Relaxed structures from a DFT study of Ge on Si's site near the interface of pseudomorphic Si0.75Ge0.25 on Si(001)

They can include metastable forms and reference structures, such as a clean host or a free molecule. Learned potentials proposed many of the starting structures, and made any amorphous part.

A periodic cell (Ge31Si209), relaxed in HSE06:
240
Lattice="12.174 0 0 0 12.174 0 0 0 32.9198" pbc="T T T"
Si 7.915 0.599 0.684
Si 11.564 1.855 0.69
Si 3.038 3.031 0.709
Si 6.679 4.288 0.687
Ge 10.344 5.475 0.713
Si 1.83 6.684 0.707
Si 5.469 7.927 0.704
Ge 9.121 9.135 0.712
Ge 0.63 10.307 0.689
Si 4.27 11.565 0.713
Ge 0.013 0.026 2.086
Si 3.66 1.215 2.078
Ge 7.31 2.444 2.081
Si 10.97 3.632 2.104
Si 2.406 4.849 2.058
Si 6.107 6.11 2.052
Si 9.752 7.31 2.119
Si 1.232 8.478 2.107
Si 4.856 9.739 2.086
Si 8.47 10.98 2.086
Ge 4.249 5.497 3.436
Si 7.911 6.711 3.434
Si 1.866 0.611 3.466
Si 5.469 1.796 3.46
Si 9.165 3.029 3.476
Si 0.603 4.276 3.458
Si 11.582 7.893 3.476
Si 3.04 9.136 3.465
Si 6.669 10.354 3.459
Ge 10.305 11.569 3.497
Si 6.088 0.003 4.838
Si 3.61 7.319 4.84
Si 7.295 8.517 4.787
Si 10.975 9.708 4.827
Si 2.468 10.975 4.823
Si 9.719 1.246 4.895
Ge 1.209 2.435 4.869
Ge 4.869 3.626 4.877
Ge 8.534 4.879 4.853
Si 0.006 6.077 4.856
Si 7.886 0.642 6.222
Si 1.822 6.682 6.224
Ge 5.48 7.884 6.203
Ge 9.135 9.078 6.202
Ge 0.621 10.369 6.223
Si 4.261 11.618 6.2
Si 11.533 1.826 6.273
Si 3.029 3.05 6.286
Si 6.708 4.252 6.263
Si 10.385 5.464 6.252
Si 0 0.03 7.645
Si 3.655 1.226 7.62
Si 7.303 2.439 7.62
Si 10.958 3.651 7.641
Si 2.428 4.878 7.625
Si 6.08 6.051 7.625
Si 9.723 7.245 7.619
Si 1.208 8.498 7.582
Ge 4.882 9.787 7.598
Ge 8.541 10.977 7.613
Si 1.834 0.632 8.99
Si 5.475 1.856 8.979
Si 9.125 3.029 8.996
Si 0.614 4.267 9.002
Si 4.261 5.444 8.988
Si 7.904 6.645 8.973
Ge 11.555 7.915 9.004
Ge 3.005 9.144 9.001
Si 6.712 10.356 9.001
Si 10.377 11.576 9.026
Ge 6.116 0.029 10.376
Si 9.731 1.212 10.369
Si 1.254 2.454 10.359
Si 4.867 3.646 10.381
Si 8.483 4.84 10.352
Si 0.026 6.075 10.386
Ge 3.659 7.267 10.41
Ge 7.317 8.501 10.375
Si 10.952 9.762 10.413
Si 2.375 10.988 10.374
Ge 11.591 1.796 11.747
Ge 10.317 5.506 11.733
Si 7.95 0.631 11.787
Si 3.046 3.059 11.757
Si 6.686 4.256 11.754
Si 1.808 6.672 11.796
Si 5.502 7.87 11.794
Si 9.136 9.161 11.78
Si 0.607 10.342 11.77
Ge 4.22 11.579 11.763
Si 3.612 1.247 13.145
Si 7.322 2.455 13.128
Si 9.692 7.334 13.138
Si 1.239 8.525 13.125
Ge 10.956 3.659 13.179
Si 2.447 4.864 13.152
Si 6.094 6.06 13.16
Ge 4.883 9.71 13.181
Si 8.525 10.973 13.15
Si 0.011 12.131 13.165
Si 1.831 0.577 14.514
Ge 5.477 1.831 14.528
Si 9.091 3.074 14.541
Si 0.649 4.257 14.526
Si 4.263 5.477 14.529
Si 7.903 6.702 14.529
Ge 11.549 7.94 14.506
Si 3.024 9.101 14.549
Si 10.347 11.558 14.513
Si 6.732 10.358 14.553
Ge 9.719 1.222 15.914
Ge 1.232 2.415 15.923
Si 4.872 3.682 15.925
Si 8.51 4.89 15.911
Ge 0.017 6.072 15.933
Si 3.655 7.292 15.909
Si 7.306 8.521 15.905
Si 10.915 9.763 15.906
Si 2.46 10.95 15.883
Si 6.09 12.154 15.926
Si 7.881 0.597 17.308
Si 11.555 1.838 17.319
Si 3.08 3.049 17.304
Si 6.697 4.276 17.281
Si 10.321 5.469 17.298
Si 1.866 6.692 17.312
Si 5.479 7.916 17.267
Si 9.119 9.129 17.28
Ge 0.606 10.358 17.279
Si 4.26 11.555 17.273
Si 3.663 1.209 18.645
Si 7.296 2.442 18.647
Si 6.087 6.097 18.644
Si 9.738 7.309 18.646
Si 4.867 9.733 18.64
Si 12.163 0.026 18.679
Si 10.944 3.661 18.665
Si 2.447 4.862 18.665
Si 1.232 8.504 18.667
Si 8.513 10.949 18.654
Si 1.832 0.618 20.015
Si 5.479 1.825 20.013
Si 9.12 3.041 20.017
Si 0.608 4.265 20.014
Si 4.27 5.481 20.017
Si 7.912 6.702 20.009
Si 11.566 7.908 20.01
Si 3.05 9.132 20.017
Si 6.688 10.342 20.011
Si 10.338 11.564 20.018
Si 9.731 1.216 21.377
Si 1.219 2.44 21.375
Si 4.871 3.652 21.374
Si 8.517 4.872 21.37
Si -0.001 6.087 21.376
Si 3.656 7.306 21.377
Si 7.301 8.521 21.375
Si 10.956 9.736 21.37
Si 2.437 10.96 21.371
Si 6.088 12.172 21.371
Si 7.91 0.605 22.737
Si 11.563 1.826 22.73
Si 3.043 3.05 22.734
Si 6.696 4.26 22.734
Si 10.345 5.476 22.731
Si 1.826 6.699 22.733
Si 5.479 7.912 22.737
Si 9.13 9.129 22.732
Si 0.608 10.349 22.729
Si 4.261 11.568 22.732
Si 12.172 0.001 24.09
Si 3.651 1.22 24.09
Si 7.303 2.433 24.093
Si 10.955 3.651 24.092
Si 2.434 4.873 24.093
Si 6.087 6.086 24.095
Si 9.739 7.302 24.091
Si 1.217 8.525 24.091
Si 4.87 9.741 24.091
Si 8.522 10.954 24.095
Si 1.824 0.612 25.45
Si 3.043 9.134 25.449
Si 5.476 1.826 25.451
Si 9.13 3.04 25.452
Si 0.607 4.263 25.451
Si 4.26 5.479 25.452
Si 7.915 6.693 25.453
Si 11.564 7.914 25.451
Si 6.695 10.347 25.452
Si 10.348 11.566 25.453
Si 6.085 -0.001 26.811
Si 9.739 1.218 26.816
Si 1.217 2.438 26.811
Si 4.868 3.652 26.81
Si 8.52 4.865 26.812
Si 12.172 6.088 26.812
Si 3.651 7.307 26.807
Si 7.306 8.52 26.81
Si 10.957 9.739 26.812
Si 2.435 10.96 26.809
Si 7.909 0.608 28.171
Si 11.567 1.83 28.174
Si 3.045 3.046 28.17
Si 6.692 4.257 28.172
Si 10.345 5.474 28.17
Si 1.827 6.699 28.168
Si 5.479 7.91 28.165
Si 9.13 9.132 28.171
Si 0.611 10.35 28.168
Si 4.258 11.567 28.172
Si 0.005 0.002 29.528
Si 3.652 1.221 29.533
Si 7.298 2.431 29.533
Si 10.956 3.653 29.538
Si 2.437 4.874 29.527
Si 6.078 6.084 29.527
Si 9.733 7.301 29.525
Si 1.221 8.525 29.528
Si 4.872 9.735 29.522
Si 8.521 10.959 29.532
Si 1.828 0.609 30.893
Si 5.474 1.827 30.901
Si 9.124 3.039 30.891
Si 0.617 4.265 30.89
Si 4.256 5.48 30.897
Si 7.902 6.696 30.882
Si 11.564 7.908 30.875
Si 3.054 9.125 30.887
Si 6.691 10.35 30.887
Si 10.352 11.574 30.884
Si 8.494 4.866 32.235
Si 0.02 6.098 32.243
Si 7.274 8.515 32.24
Si 10.953 9.735 32.217
Si 2.475 10.96 32.238
Si 9.743 1.218 32.258
Si 1.22 2.438 32.253
Si 4.856 3.654 32.262
Si 3.65 7.304 32.265
Si 6.086 12.171 32.257

A periodic cell (Ge61Si419), relaxed in HSE06:
480
Lattice="12.174 12.174 0 -12.174 12.174 0 0 0 32.9198" pbc="T T T"
Si -0.61 1.855 0.69
Ge -1.831 5.475 0.713
Si 1.83 6.683 0.707
Si -6.706 7.927 0.704
Si 5.469 7.927 0.704
Ge -3.054 9.135 0.712
Ge 9.12 9.136 0.712
Ge 0.63 10.308 0.689
Si -7.904 11.565 0.714
Si 4.27 11.565 0.714
Si -4.26 12.773 0.685
Si 7.914 12.773 0.685
Si -0.611 14.029 0.69
Si -9.137 15.205 0.709
Si 3.037 15.205 0.709
Si -5.495 16.462 0.687
Si 6.679 16.462 0.687
Ge -1.831 17.649 0.713
Si 1.829 18.858 0.707
Ge 0.63 22.482 0.689
Ge 0.013 0.026 2.086
Si -1.205 3.632 2.104
Si 2.405 4.849 2.058
Si -6.068 6.11 2.052
Si 6.106 6.11 2.052
Si -2.422 7.31 2.119
Si 1.231 8.478 2.107
Si -7.318 9.739 2.086
Si 4.856 9.739 2.086
Si -3.704 10.98 2.086
Si 8.47 10.98 2.086
Ge 0.013 12.2 2.086
Si -8.515 13.389 2.078
Si 3.659 13.389 2.078
Ge -4.864 14.618 2.081
Ge 7.31 14.618 2.081
Si -1.205 15.807 2.104
Si 2.405 17.023 2.058
Si -2.422 19.484 2.119
Si 1.231 20.652 2.107
Ge 4.248 5.497 3.436
Si -4.263 6.711 3.435
Ge 4.248 17.671 3.437
Si -4.263 18.885 3.435
Si -3.01 3.029 3.477
Si 0.603 4.276 3.459
Si -0.592 7.893 3.476
Si -9.134 9.136 3.465
Si 3.04 9.136 3.465
Si -5.505 10.353 3.46
Si 6.669 10.354 3.46
Ge -1.869 11.569 3.497
Ge 10.305 11.569 3.497
Si -10.309 12.785 3.467
Si 1.865 12.785 3.467
Si -6.705 13.97 3.46
Si 5.469 13.97 3.46
Si -3.01 15.203 3.477
Si 0.603 16.45 3.459
Si -0.592 20.067 3.476
Si 3.61 7.32 4.84
Si -4.879 8.517 4.787
Si 7.295 8.517 4.787
Si -1.2 9.708 4.827
Si -9.706 10.975 4.823
Si 2.468 10.975 4.823
Si -6.086 12.177 4.838
Si 6.088 12.177 4.838
Si 3.61 19.494 4.84
Si -1.2 21.882 4.828
Ge 1.209 2.435 4.87
Ge -3.641 4.879 4.853
Si 0.005 6.077 4.856
Si -2.455 13.419 4.895
Si 9.719 13.419 4.896
Ge 1.209 14.609 4.87
Ge -7.305 15.8 4.877
Ge 4.869 15.8 4.877
Ge -3.641 17.053 4.853
Si 0.005 18.251 4.856
Si 1.822 6.682 6.225
Ge -6.694 7.883 6.205
Ge 5.48 7.884 6.204
Ge -3.039 9.078 6.202
Ge 0.62 10.369 6.223
Si -7.913 11.618 6.2
Si 4.261 11.618 6.2
Si -4.288 12.816 6.223
Si 7.885 12.816 6.224
Si 1.822 18.856 6.225
Ge -3.039 21.252 6.202
Ge 0.621 22.543 6.223
Si -0.641 1.826 6.274
Si 3.03 3.05 6.287
Si -1.789 5.464 6.253
Si -0.641 14 6.273
Si 3.029 15.224 6.287
Si -5.466 16.426 6.264
Si 6.708 16.426 6.264
Si -1.79 17.638 6.253
Si -0.001 0.029 7.645
Si -1.216 3.651 7.641
Si 2.428 4.878 7.625
Si -2.451 7.246 7.619
Si 1.208 8.498 7.582
Ge -7.292 9.787 7.599
Ge 4.881 9.787 7.599
Ge -3.633 10.976 7.613
Ge 8.54 10.976 7.614
Si -0.001 12.203 7.645
Si -8.518 13.399 7.621
Si 3.655 13.4 7.62
Si -4.871 14.613 7.62
Si 7.303 14.614 7.622
Si -1.216 15.825 7.641
Si 2.428 17.052 7.625
Si -6.094 18.226 7.625
Si 6.08 18.225 7.626
Si -2.452 19.42 7.62
Si 1.208 20.672 7.582
Si 0.614 4.267 9.003
Si 4.262 5.445 8.989
Si -4.269 6.645 8.975
Ge -0.619 7.915 9.005
Ge 3.005 9.144 9.002
Si -5.462 10.356 9.003
Si 6.711 10.356 9.003
Si -1.797 11.576 9.026
Si 10.377 11.576 9.026
Si -10.34 12.806 8.991
Si 1.833 12.806 8.991
Si -6.697 14.029 8.981
Si 5.475 14.03 8.98
Si -3.049 15.202 8.997
Si 9.125 15.204 8.998
Si 0.614 16.441 9.003
Si 4.261 17.617 8.99
Si -4.271 18.82 8.975
Ge -0.619 20.089 9.004
Ge 3.005 21.318 9.002
Si 1.254 2.454 10.36
Si -3.69 4.842 10.355
Si 0.026 6.075 10.387
Ge 3.658 7.267 10.411
Ge -4.856 8.501 10.376
Ge 7.315 8.502 10.377
Si -1.221 9.763 10.414
Si -9.799 10.988 10.375
Si 2.374 10.988 10.375
Ge -6.056 12.202 10.379
Ge 6.115 12.203 10.377
Si -2.442 13.386 10.369
Si 9.731 13.386 10.369
Si 1.254 14.628 10.36
Si -7.307 15.82 10.381
Si 4.866 15.819 10.384
Si -3.691 17.014 10.353
Si 0.027 18.249 10.386
Ge 3.659 19.441 10.411
Si -1.222 21.937 10.414
Ge -0.583 1.796 11.748
Ge -1.856 5.509 11.737
Ge -0.582 13.97 11.748
Ge -1.857 17.68 11.733
Si 3.046 3.059 11.758
Si 1.808 6.672 11.796
Si -6.671 7.87 11.795
Si 5.499 7.871 11.798
Si -3.036 9.162 11.782
Si 9.136 9.161 11.781
Si 0.607 10.342 11.771
Ge -7.953 11.579 11.764
Ge 4.219 11.579 11.764
Si -4.221 12.803 11.791
Si 7.95 12.805 11.787
Si 3.044 15.23 11.762
Si -5.488 16.43 11.754
Si 6.687 16.43 11.755
Si 1.808 18.846 11.796
Si 0.607 22.516 11.771
Si -2.479 7.339 13.143
Si 1.239 8.524 13.126
Si -8.562 13.42 13.145
Si -4.851 14.629 13.128
Si 7.322 14.629 13.128
Si -2.482 19.508 13.138
Si 1.239 20.699 13.126
Ge -1.219 3.659 13.18
Si 2.447 4.864 13.152
Ge -7.289 9.71 13.182
Ge 4.878 9.711 13.186
Si -3.644 10.972 13.156
Si 8.524 10.974 13.151
Si 0.011 12.132 13.165
Si 3.609 13.416 13.15
Ge -1.218 15.833 13.179
Si 2.448 17.038 13.153
Si -6.08 18.234 13.161
Si 6.095 18.234 13.161
Si 0.01 24.306 13.165
Si 0.648 4.257 14.527
Si 4.262 5.477 14.53
Si -4.27 6.703 14.53
Ge -0.621 7.947 14.513
Si -1.82 11.556 14.521
Si 10.346 11.558 14.514
Si 1.828 12.745 14.521
Si -10.343 12.751 14.514
Ge -6.697 14.005 14.528
Ge 5.476 14.004 14.529
Si -3.083 15.249 14.541
Si 9.09 15.248 14.542
Si 0.649 16.431 14.527
Si 4.263 17.652 14.53
Si -4.271 18.876 14.53
Ge -0.624 20.114 14.506
Si 3.024 21.276 14.549
Si 3.017 9.104 14.556
Si -5.44 10.359 14.554
Si 6.731 10.358 14.554
Ge 1.231 2.416 15.923
Si -3.664 4.89 15.911
Ge 0.018 6.072 15.932
Si 3.655 7.292 15.909
Si -4.86 8.524 15.906
Si 7.306 8.521 15.906
Si -1.23 9.773 15.928
Si -9.714 10.95 15.883
Si 2.431 10.94 15.904
Si -6.083 12.154 15.926
Si 6.083 12.151 15.926
Ge -2.454 13.396 15.913
Ge 9.716 13.395 15.914
Ge 1.232 14.59 15.922
Si -7.302 15.856 15.925
Si 4.872 15.856 15.925
Si -3.663 17.064 15.911
Ge 0.019 18.246 15.933
Si 3.659 19.468 15.91
Si -1.258 21.937 15.906
Si -0.621 1.838 17.319
Si -1.852 5.47 17.298
Si 1.863 6.701 17.311
Si -6.69 7.918 17.267
Si 5.479 7.916 17.267
Si -3.046 9.133 17.281
Si 9.119 9.127 17.281
Si 0.606 10.358 17.279
Si -7.914 11.557 17.273
Si 4.251 11.552 17.274
Si -4.292 12.771 17.308
Si 7.877 12.769 17.308
Si -0.616 14.003 17.319
Si -9.097 15.228 17.304
Si 3.08 15.223 17.304
Si -5.477 16.45 17.281
Si 6.697 16.45 17.282
Si -1.85 17.639 17.298
Si 1.868 18.866 17.312
Ge 0.606 22.533 17.279
Si -6.087 6.098 18.644
Si 6.087 6.097 18.643
Si -2.437 7.309 18.646
Si 1.222 8.532 18.645
Si -7.307 9.735 18.64
Si 4.867 9.734 18.64
Si -8.513 13.386 18.645
Si 3.663 13.382 18.645
Si -4.878 14.617 18.646
Si 7.296 14.616 18.646
Si -2.435 19.479 18.645
Si -0.011 0.027 18.678
Si -1.23 3.661 18.665
Si 2.445 4.869 18.664
Si -3.66 10.949 18.654
Si 8.513 10.948 18.654
Si -0.001 12.172 18.657
Si -1.227 15.828 18.664
Si 2.448 17.036 18.665
Si 1.232 20.678 18.667
Si 0.608 4.266 20.013
Si 4.269 5.483 20.017
Si -4.263 6.702 20.009
Si -0.606 7.914 20.003
Si -9.124 9.132 20.016
Si 3.044 9.135 20.01
Si -5.486 10.343 20.011
Si 6.688 10.342 20.011
Si -1.83 11.56 20.011
Si 10.338 11.564 20.017
Si -10.342 12.793 20.014
Si 1.83 12.785 20.008
Si -6.695 14 20.013
Si 5.479 13.999 20.013
Si -3.053 15.214 20.016
Si 9.12 15.215 20.016
Si 0.608 16.438 20.013
Si 4.27 17.656 20.017
Si -4.262 18.875 20.008
Si -0.608 20.081 20.01
Si 1.219 2.441 21.374
Si -3.657 4.873 21.369
Si 0.001 6.092 21.37
Si 3.652 7.309 21.371
Si -4.873 8.522 21.374
Si 7.301 8.521 21.373
Si -1.218 9.736 21.369
Si -9.737 10.961 21.37
Si 2.437 10.961 21.37
Si -6.086 12.173 21.37
Si 6.088 12.172 21.371
Si -2.439 13.387 21.371
Si 9.731 13.39 21.376
Si 1.217 14.609 21.369
Si -7.303 15.827 21.373
Si 4.871 15.826 21.373
Si -3.656 17.046 21.369
Si -0.001 18.26 21.375
Si 3.656 19.48 21.376
Si -1.218 21.91 21.369
Si -0.611 1.827 22.729
Si 3.043 3.05 22.733
Si -1.827 5.479 22.727
Si 1.826 6.7 22.731
Si -6.695 7.913 22.737
Si 5.476 7.914 22.733
Si -3.044 9.13 22.731
Si 9.13 9.129 22.731
Si 0.608 10.349 22.728
Si -7.913 11.569 22.731
Si 4.261 11.568 22.731
Si -4.262 12.778 22.733
Si 7.91 12.78 22.736
Si -0.61 13.999 22.728
Si 3.042 15.221 22.73
Si -5.478 16.434 22.733
Si 6.696 16.434 22.734
Si -1.829 17.65 22.73
Si 1.826 18.872 22.732
Si 0.608 22.523 22.728
Si -0.002 0.001 24.089
Si -1.219 3.653 24.089
Si 2.433 4.874 24.092
Si -6.087 6.086 24.094
Si 6.085 6.087 24.092
Si -2.436 7.303 24.09
Si 1.216 8.525 24.09
Si -7.305 9.742 24.091
Si 4.87 9.742 24.09
Si -3.652 10.955 24.093
Si 8.522 10.955 24.094
Si -0.002 12.175 24.089
Si -8.523 13.395 24.09
Si 3.651 13.394 24.089
Si -4.869 14.606 24.09
Si 7.303 14.608 24.093
Si -1.219 15.825 24.09
Si 2.433 17.045 24.09
Si -2.436 19.477 24.09
Si 1.216 20.699 24.09
Si 0.607 4.264 25.45
Si -9.131 9.134 25.449
Si 3.043 9.134 25.449
Si -10.35 12.786 25.449
Si 1.824 12.786 25.449
Si -6.697 14 25.449
Si 0.607 16.437 25.45
Si -0.61 20.088 25.45
Si -3.044 3.042 25.451
Si 4.26 5.48 25.451
Si -4.26 6.693 25.452
Si -0.61 7.914 25.45
Si -5.479 10.347 25.452
Si 6.695 10.347 25.452
Si -1.826 11.566 25.453
Si 10.348 11.566 25.453
Si 5.476 14 25.45
Si -3.044 15.214 25.451
Si 4.259 17.652 25.45
Si -4.261 18.868 25.451
Si 1.216 2.438 26.81
Si -3.655 4.865 26.811
Si -0.002 6.088 26.811
Si 3.651 7.307 26.806
Si -4.868 8.52 26.809
Si 7.306 8.52 26.809
Si -1.218 9.74 26.811
Si -9.74 10.961 26.808
Si 2.434 10.961 26.808
Si -6.09 12.174 26.809
Si 6.084 12.174 26.809
Si -2.435 13.392 26.815
Si 9.739 13.393 26.814
Si 1.216 14.612 26.81
Si -7.305 15.826 26.808
Si 4.868 15.826 26.809
Si -3.655 17.039 26.81
Si -0.002 18.262 26.811
Si 3.65 19.48 26.806
Si -1.217 21.914 26.811
Si -0.607 1.83 28.173
Si 3.045 3.046 28.169
Si -1.829 5.474 28.17
Si 1.827 6.699 28.168
Si -6.696 7.91 28.163
Si 5.478 7.91 28.164
Si -3.044 9.133 28.171
Si 9.13 9.133 28.171
Si 0.611 10.35 28.168
Si -7.916 11.567 28.171
Si 4.258 11.567 28.171
Si -4.265 12.782 28.17
Si 7.909 12.783 28.17
Si -0.608 14.004 28.173
Si 3.044 15.22 28.17
Si -5.482 16.431 28.171
Si 6.691 16.431 28.171
Si -1.83 17.648 28.169
Si 1.826 18.873 28.167
Si 0.611 22.524 28.168
Si -1.218 3.654 29.538
Si 2.436 4.874 29.526
Si 6.078 6.084 29.527
Si -2.441 7.301 29.525
Si 1.221 8.525 29.528
Si -7.302 9.735 29.521
Si 4.872 9.735 29.521
Si -3.654 10.96 29.531
Si 8.52 10.96 29.531
Si -12.169 12.176 29.527
Si 0.005 12.176 29.527
Si -8.522 13.396 29.532
Si 3.652 13.395 29.533
Si -4.876 14.605 29.532
Si 7.298 14.605 29.533
Si -1.218 15.828 29.537
Si 2.436 17.048 29.527
Si 6.078 18.258 29.527
Si -2.441 19.475 29.524
Si 1.221 20.699 29.528
Si 0.616 4.265 30.89
Si 4.255 5.48 30.897
Si -4.273 6.696 30.882
Si -0.611 7.908 30.875
Si -9.12 9.125 30.887
Si 3.054 9.125 30.887
Si -5.484 10.349 30.887
Si 6.69 10.35 30.887
Si -1.823 11.574 30.884
Si 10.351 11.574 30.884
Si -10.346 12.784 30.892
Si 1.828 12.784 30.893
Si -6.701 14.001 30.901
Si 5.473 14.001 30.901
Si -3.05 15.213 30.891
Si 9.124 15.213 30.891
Si 0.616 16.439 30.89
Si 4.255 17.654 30.897
Si -4.273 18.87 30.881
Si -0.611 20.082 30.875
Si -3.68 4.867 32.235
Si 0.02 6.098 32.243
Si -4.901 8.515 32.239
Si 7.273 8.515 32.239
Si -1.221 9.735 32.217
Si -9.699 10.961 32.237
Si 2.475 10.961 32.238
Si -3.68 17.041 32.235
Si 0.019 18.272 32.243
Si -1.221 21.909 32.217
Si 1.22 2.438 32.252
Si 3.649 7.304 32.265
Si -6.089 12.171 32.256
Si 6.086 12.171 32.257
Si -2.432 13.392 32.257
Si 9.742 13.392 32.257
Si 1.22 14.612 32.252
Si -7.318 15.828 32.262
Si 4.855 15.828 32.262
Si 3.649 19.478 32.265
